{"compound": "monoclinic Li₂N₅Ta₃", "space_group": "#12", "method": "DFT (r2SCAN)", "bulk elastic modulus [GPa]": 250}
{"compound": "hexagonal GaPtZn₂", "space_group": "#194", "method": "DFT (r2SCAN)", "bulk elastic modulus [GPa]": 134}